DFT results

We ran optB88-vdW on tetragonal double perovskite AuAgCs<sub>2</sub>Cl<sub>6</sub> (+1.6% strain applied along the [001] axis) and found that its directionally averaged hole effective mass (harmonic mean) is 0.364 m₀.
We ran GFN1-xTB (tight binding) on Si2C3 [C2/m] (+2% uniaxial strain along [100], other dimensions held) (remark: doubtful) and found that its directionally averaged hole effective mass (harmonic mean) is 0.424 m₀.
We ran r2SCAN on YLiO2 [P63/mmc] and found that its directionally averaged hole effective mass (harmonic mean) is 1.393 m₀.
We ran PBEsol+D3 on NaCaP [F-43m] (remark: doubtful) and found that its directionally averaged hole effective mass (harmonic mean) is 3.256 m₀.
We ran rev-vdW-DF2 on Al<sub>2</sub>Ca<sub>2</sub>S<sub>5</sub> [P-3m1] and found that its directionally averaged hole effective mass (harmonic mean) is 0.730 m₀, its modulus of rigidity (Hill average) is 22.71 GPa, its Hill-averaged Young's modulus is 57.92 GPa, its elastic stiffness constant C<sub>11</sub> is 94.06 GPa and its elastic stiffness constant C<sub>12</sub> is 36.52 GPa.
We ran WC on KCsH<sub>2</sub>Cl<sub>4</sub> [I422] (remark: doubtful) and found that its directionally averaged hole effective mass (harmonic mean) is 1.505 m₀.
We ran WC on CdMgSeTe [Pmn21] (on the lattice of HgMgSeTe) and found that its directionally averaged hole effective mass (harmonic mean) is 0.496 m₀.
When lithium bismuthate (LiBiO<sub>3</sub>) [R3c] is calculated with PBEsol, the directionally averaged hole effective mass (harmonic mean) is 1.956 m₀, the modulus of rigidity (Hill average) is 66.57 GPa, the Hill-averaged Young's modulus is 162.5 GPa, the elastic stiffness constant C<sub>11</sub> is 177.7 GPa and the elastic stiffness constant C<sub>12</sub> is 47.34 GPa.
When ordered Sn<sub>1.5</sub>Si<sub>1.5</sub>N<sub>4</sub> [C2] is calculated with PBEsol, the directionally averaged hole effective mass (harmonic mean) is 1.433 m₀.
We ran LDA on C9H8BrNS [P-1, triclinic] and found that its directionally averaged hole effective mass (harmonic mean) is 2.780 m₀.
We ran r2SCAN+rVV10 on C<sub>6</sub>HI<sub>2</sub>N<sub>3</sub>O<sub>6</sub> [C2] (remark: doubtful) and found that its directionally averaged hole effective mass (harmonic mean) is 4.677 m₀.
We ran TM on ordered Zr<sub>0.75</sub>Ti<sub>0.25</sub>O<sub>2</sub> [P-43m] (remark: doubtful) and found that its directionally averaged hole effective mass (harmonic mean) is 2.334 m₀.
When ordered AlAs<sub>0.5</sub>Sb<sub>0.5</sub> [R3m] is calculated with LAK, the directionally averaged hole effective mass (harmonic mean) is 0.267 m₀.
We ran rVV10 on C<sub>6</sub>FI<sub>2</sub>N<sub>3</sub>O<sub>6</sub> [C2] (at 2 GPa) (remark: doubtful: two programs disagree under rVV10) and found that its directionally averaged hole effective mass (harmonic mean) is 3.785 m₀.
When CH4N2Se [Pnma] is calculated with HSE06+D3 (remark: doubtful), the directionally averaged hole effective mass (harmonic mean) is 1.304 m₀.
We ran r2SCAN on SrMg2P2O8 [R-3] (remark: doubtful) and found that its directionally averaged hole effective mass (harmonic mean) is 2.400 m₀.
When zinc tantalate (ZnTa<sub>2</sub>O<sub>6</sub>) [C2] (biaxial ε<sub>∥</sub> = +1.2%, (001) plane) is calculated with r2SCAN, the directionally averaged hole effective mass (harmonic mean) is 1.947 m₀, the strain energy is 2.640 meV atom⁻¹ and the mean biaxial stress (tension positive) is 3.120 GPa.
When ZnMgPb<sub>2</sub>S<sub>4</sub> [Pm] (cell parameters taken from Pb<sub>2</sub>MgZnSe<sub>4</sub>) is calculated with PBEsol (remark: doubtful: a control may not isolate what it is meant to, or may not be quite as described), the directionally averaged hole effective mass (harmonic mean) is 1.107 m₀.
When BAlN<sub>2</sub> [Pca2<sub>1</sub>] (+3% (001) biaxial strain, out-of-plane dimension fixed) is calculated with TPSS, the directionally averaged hole effective mass (harmonic mean) is 0.670 m₀, the strain energy is 29.10 meV atom⁻¹ and the mean biaxial stress (tension positive) is 18.60 GPa.
When SrLi<sub>4</sub>CS [P-6m2] is calculated with r2SCAN, the directionally averaged hole effective mass (harmonic mean) is 0.733 m₀.
When C<sub>10</sub>H<sub>4</sub>Br<sub>2</sub>N<sub>4</sub>S<sub>4</sub> [P2<sub>1</sub>/c] (at 4 GPa) is calculated with LDA, the directionally averaged hole effective mass (harmonic mean) is 1.012 m₀.
We ran r2SCAN on Al<sub>3</sub>GaBP<sub>5</sub> [R3m] (biaxial ε<sub>∥</sub> = +0.5%, (10-10) plane) and found that its directionally averaged hole effective mass (harmonic mean) is 0.322 m₀, its strain energy is 0.557 meV atom⁻¹ and its mean biaxial stress (tension positive) is 1.021 GPa.
When GaCa<sub>2</sub>NaO<sub>4</sub> [I-42m] is calculated with HSE06 (remark: doubtful), the directionally averaged hole effective mass (harmonic mean) is 3.596 m₀.
When O3-sodium cobalt oxide [R-3m] (under uniaxial strain of +1% in the [1-100] direction, other dimensions fixed) is calculated with GLLB-SC (remark: doubtful), the directionally averaged hole effective mass (harmonic mean) is 3.880 m₀.
We ran r2SCAN on Au<sub>2</sub>KP [I-42d] (biaxial ε<sub>∥</sub> = -1.5%, (001) plane) and found that its directionally averaged hole effective mass (harmonic mean) is 0.261 m₀, its strain energy is 1.162 meV atom⁻¹ and its mean biaxial stress (tension positive) is -0.392 GPa.
We ran PBEsol on high-pressure clinoenstatite (magnesium metasilicate) (+3.6% shear deformation between [001] and [010]) (remark: doubtful) and found that its directionally averaged hole effective mass (harmonic mean) is 2.569 m₀.
We ran LMBJ on B2 magnesium oxide (at 4 GPa) and found that its directionally averaged hole effective mass (harmonic mean) is 1.206 m₀.
When Zn<sub>3</sub>Hg<sub>2</sub>MgTe<sub>6</sub> [Pmm2] is calculated with GLLB-SC, the directionally averaged hole effective mass (harmonic mean) is 0.198 m₀.
We ran PBEsol on GaSc2N3 [Amm2] and found that its directionally averaged hole effective mass (harmonic mean) is 0.368 m₀.
We ran PBEsol on GaAlCu<sub>2</sub>O<sub>4</sub> [R-3m] (remark: doubtful: two programs disagree under PBEsol) and found that its directionally averaged hole effective mass (harmonic mean) is 1.651 m₀.
When BiScO<sub>3</sub> [C2/m] is calculated with PBEsol, the directionally averaged hole effective mass (harmonic mean) is 2.044 m₀.
When SnPbLi<sub>2</sub>S<sub>2</sub>Se<sub>2</sub> [P-42m] (P2 ordered phase, 67% dissimilar pairs) is calculated with PBEsol (remark: doubtful), the directionally averaged hole effective mass (harmonic mean) is 0.602 m₀.